Simulation summary

We ran HSE06+rVV10 on r²SCAN+rVV10 geometries on lone hafnium atom on a free-standing one-layer 1H-WS2 membrane with one missing S atom in the top face (remark: not checked against measurements) and found that its top-to-bottom penetration barrier (Eb) from the as-landed adsorbed state is 6.33 eV and its activation energy for passing through the sheet from below, starting from the landing site is 2.55 eV. When a two-atom system of uncharged N and Ca in free space (lowest electronic state found, head-on collision, by centre-of-mass energy) is calculated with scalar-relativistic PBE0 (remark: not checked against measurements), the closest-approach distance at 1 eV is 1.457 Å, the closest-approach distance at 3 eV is 1.349 Å, the closest-approach distance at 10 eV is 1.149 Å, the closest-approach distance at 30 eV is 0.948 Å, the closest-approach distance at 100 eV is 0.736 Å and the closest-approach distance at 1000 eV is 0.3381 Å. When a magnesium substitutional on zirconium in ZrO2 [P42/nmc, no. 137] is calculated with DFT-r2SCAN, the closest magnesium–oxygen distance, charge state +2 is 2.03 Å, the Mg dopant offset from the lattice site at q = +2 is 0.27 Å, the closest magnesium–oxygen distance, charge state 0 is 1.98 Å and the Mg dopant offset from the lattice site at q = 0 is 0.31 Å. We ran ωB97M-V//ωB97X-D3(BJ) on the gas-phase dissociative ionization e⁻ + SnMeI2 → SnMeI + I⁺ + 2 e⁻ (remark: not checked against measurements) and found that its reaction threshold energy from thermochemistry at 0 K is 11.67 eV. When an adlayer of acac on Ru(10-11) (0.93 nm² cell, acac: acetylacetonate) is calculated with RPBE//rev-vdW-DF2 (remark: not checked against measurements; at best metastable in rev-vdW-DF2; a forced packing, past saturation), the mean formation energy per adsorbate at 5.4 per nm², referenced to CH4(g), H2O(g) and H2(g) is 8.05 eV. When a gold substitutional on hafnium in HfZrO4 [Pc, no. 7] (polar orthorhombic phase, Hf and Zr in alternate (001) planes, charge -1) is calculated with DFT-r2SCAN, the Bader partial charge q on one zirconium atom lying 3.3 Å from the defect center is 2.65 e, the Bader partial charge q on one zirconium atom lying 3.4 Å from the defect center is 2.67 e, the mean Bader charge on 2 Zr atoms at 3.5 Å from the defect centre is 2.66 e, the Bader partial charge q on one oxygen atom lying 3.6 Å from the defect center is -1.32 e, the mean Bader charge on 2 Hf atoms at 3.6 Å from the defect centre is 2.65 e and the Bader partial charge q on one hafnium atom lying 3.7 Å from the defect center is 2.65 e. We ran rev-vdW-DF2 on the band of the bend of GeH bonded to three Ge (6 modes per cell) at the reacting site after the step Ge-H* + Hf(NMe2)4 → Ge-Hf(NMe2)3* + HNMe2 on H-passivated Ge(100)-2×1 surface made up of H–Ge–Ge–H dimers (1.3 nm² cell) (remark: the product may have lower forms) and found that its intensity-weighted band center in the harmonic approximation is 522 1/cm. When a hydrogen–sodium defect pair (H(i)–Na(Zn)) in wurtzite ZnO [P63mc, no. 186] (charge 0, Cs symmetry, local vibrational mode: the 2nd highest of 4, a bend or wag of H across its bond to O) is calculated with HSE06 at r²SCAN's lattice, the harmonic frequency is 898 1/cm. When the cleavage of the Si–N bond in the silicon nitride model cluster Si(OH)3-N(SiH3)2 by aqueous OH⁻ in the presence of N(CH3)4⁺ (3 further explicit waters, etchant at 1 mol/L, its parts already together, associative path) is calculated with PBE0-D3(BJ)/SMD//B3LYP-D4 (remark: this method missed its lab check; the change with temperature is unreliable; ωB97M-V's Si-N barriers are far below those from measured etch rates), the lg(k/s⁻¹) per bond from Eyring theory at 80 °C and c(preassociated etchant) = 1 mol/L is 2.5. We ran r²SCAN+rVV10 on GaN (wurtzite), Zn content 8.33% and Ti content 8.33% of cation sites (stress-free, one quasi-random Ga40Zn4Ti4N48 cell, lowest unconstrained path found for polarization reversal in 48 formula units) and found that its average volume per cation in the transition-state structure is 23.39 Å³, its c/a ratio at the transition state is 1.632 and its calculated bandgap energy (at the transition state) is 1.92 eV. When the reaction O-H* + MoOCl4 → O-MoOCl3* + HCl at a full inhibitor layer of ethanol (bound by EtOH + OH* → C2H5O* + H2O; 3.4 per nm²), less one molecule per cell, on amorphous SiO2 surface with an OH density of 4.1 nm⁻² (1.45 nm² cell) is calculated with HSE06-D3(BJ)//r²SCAN+rVV10 (remark: not checked against measurements; one patch of a glass that a learned potential made; the slab has a lower form), the reaction energy to the adsorbed products, relative to the separated reactants is -0.45 eV. When a phosphorus–phosphorus defect pair (P(Si)–P(Si)) in β-Si3N4 (charge 0, Cs symmetry, local vibrational mode: the 4th highest of 4, in a phonon gap) is calculated with DFT-r2SCAN, the fractional contribution to the kinetic energy of the mode from one nitrogen atom located 1.54 Å from the defect phosphorus is 0.27, the mode KE fraction on one nearby Si is 0.26, the kinetic energy distribution (KED) fraction for the P atom in the defect is 0.14, the kinetic energy distribution (KED) fraction for the most strongly contributing of 3 N atoms located 1.70 Å from the defect P is 0.04, the fraction of the mode's kinetic energy on an N atom 1.70 Å from the defect's P (2nd largest fraction among 3 such atoms) is 0.03 and the fractional contribution to the mode's kinetic energy from the 3rd largest contributor of 3 nitrogen atoms 1.70 Å from the defect's phosphorus is 0.03. We ran r²SCAN+rVV10 on the reaction Si-O + H2O → Si-OH + H-O of one molecule with one Si-O bond in vitreous Y2Si2O7 (at one 1.64 Å bond picked as typical, with the attacked Si bonded to 4 O, and the leaving O to 1 Si and 2 Y at angles of 97° and 124° to the bond, at the transition state) (remark: a learned potential made the glass; other bonds change too; the highest of 2 saddles; a higher saddle may lie on the way) and found that its Bader charge on Si at the site of attack is 3.20 e, its Bader charge q(O) of the leaving atom is -1.51 e, its Bader effective charge of the O atom originating from the molecule is -1.37 e and its Bader charge on the transferred H atom is 0.69 e. We ran LAK on r²SCAN geometries on a Zn atom (bonded to 4 O; 3.25 Å from the defect) at interstitial H (charge -1; as H on metal; nearest metals Zn at 1.6 Å, Zn at 1.7 Å, Zn at 2.4 Å, Zn at 2.6 Å and Zn at 3.1 Å) in amorphous ternary oxide containing indium and zinc in a mole ratio of 1 to 5 (remark: such values missed their lab check; a learned potential made the glass; usually not the lowest form at this charge) and found that its ⁶⁷Zn C_Q is 16.8 MHz. When the reaction Y* + 3 F* → Y vacancy + YF3(g) at a top Y atom (originally bonded to 3 O and 3 F) on fluorinated bixbyite Y2O3(111), F areal density 3.1 × 10¹⁴ cm⁻² (1.94 nm² cell) is calculated with HSE06-D3(BJ)//r²SCAN+rVV10 (remark: not checked against measurements), the desorption energy of the etching product is 8.54 eV. We ran r²SCAN ΔSCF on a Zn atom (neighbours O at 1.90, 1.91 and 2.03 Å; H at 1.80 Å; nearest metal Ga at 3.07 Å; 1.8 Å from the defect) at an O vacancy holding one H (charge +1; as H on metal; the missing O was bonded to 1 In, 1 Ga and 1 Zn; nearest metals Zn at 1.9 Å, Ga at 2.0 Å, In at 2.2 Å, Ga at 2.6 Å and Ga at 2.9 Å) in amorphous InGaZnO4 (remark: not checked against measurements; a learned potential made the glass; without the cell's charged background, about 0.2 eV higher per unit of positive charge) and found that its core-electron binding energy shift ΔCEBE of Zn 2p from the Zn mean in the defect-free film is 0.24 eV.